At the r²SCAN+rVV10 level, Ti2NbPd [Fm-3m] shows a density of 7.73 g/cm³, an energy above competing phases of 88 meV/atom, a cohesive energy of 5.51 eV/atom and a states at Fermi level of 1.06 per eV per atom.

At the r2SCAN level, CuAuSn [P63/mmc] shows a density of 11.71 g/cm³, an energy above competing phases of 257 meV/atom, a cohesive energy of 3.36 eV/atom and a states at Fermi level of 0.35 per eV per atom.

According to r2SCAN, TaNb6In [R-3m] has a density of 9.64 g/cm³, an energy above competing phases of 62 meV/atom, a cohesive energy of 6.12 eV/atom and a states at Fermi level of 1.07 per eV per atom.

According to r²SCAN+rVV10, KRuP [P4/nmm] has a density of 3.50 g/cm³, an energy above competing phases of -51 meV/atom, a cohesive energy of 4.36 eV/atom and a states at Fermi level of 0.34 per eV per atom.

At the r2SCAN level, HfTa3C4 [Cmmm] shows a density of 14.01 g/cm³, an energy above competing phases of -1 meV/atom, a cohesive energy of 8.38 eV/atom and a states at Fermi level of 0.28 per eV per atom.

At the r²SCAN+rVV10 level, HfCu [P4/nmm] (no spin) shows a density of 12.19 g/cm³, a cohesive energy of 5.56 eV/atom and a states at Fermi level of 0.538 per eV per atom.

According to r2SCAN, Ca9Sn3O2 [P-3m1] has a density of 3.56 g/cm³, an energy above competing phases of 20 meV/atom and a cohesive energy of 3.88 eV/atom.

At the r2SCAN level, double perovskite LiBa2ReO6 [Fm-3m] shows a density of 6.99 g/cm³, an energy above competing phases of -89 meV/atom and a cohesive energy of 5.62 eV/atom.

At the r²SCAN+rVV10 level, BeP2 [C2/c] shows a density of 2.50 g/cm³, an energy above competing phases of -218 meV/atom and a cohesive energy of 4.06 eV/atom. When BeP2 (phase not stated) is measured, the density is 2.49 g/cm³.

According to r2SCAN, AgZn2GaS4 [I-42m] has a density of 4.42 g/cm³, an energy above competing phases of 10 meV/atom and a cohesive energy of 3.34 eV/atom.

According to r2SCAN, κ-Ga2O3 has a density of 6.13 g/cm³, an energy above competing phases of 16 meV/atom and a cohesive energy of 4.91 eV/atom. In experiments on Ga2O3 (C2/m), the cohesive energy is 4.94 eV per atom (heats of formation). In experiments on Ga2O3 (hexagonal), the density is 6440 kg/m³, or 6.44 g/cm³.

According to r²SCAN+rVV10, ScO [Fm-3m] has a density of 4.65 g/cm³, a cohesive energy of 6.72 eV/atom and a states at Fermi level of 0.446 per eV per atom.

According to r2SCAN, macedonite (PbTiO3) has a density of 7.60 g/cm³, an energy above competing phases of -28 meV/atom and a cohesive energy of 5.73 eV/atom. Measurements on it find a density of 7.94 g/cm³ (tetragonal, calculated from crystal structure).

At the r2SCAN level, CaPd5Ge2 [I4/mmm] shows a density of 9.18 g/cm³, an energy above competing phases of 176 meV/atom, a cohesive energy of 4.27 eV/atom and a states at Fermi level of 0.36 per eV per atom.

According to LDA, ZrNb5C6 [C2/m] has a density of 7.84 g/cm³, an energy above competing phases of 9 meV/atom and a states at Fermi level of 0.35 per eV per atom.

According to r²SCAN+rVV10, NpO2F2 [R-3m] has a density of 6.74 g/cm³, an energy above competing phases of 11 meV/atom and a cohesive energy of 5.72 eV/atom. In the lab, NpO2F2 (R-3m) shows a density of 6.41 g/cm³ (rhombohedral).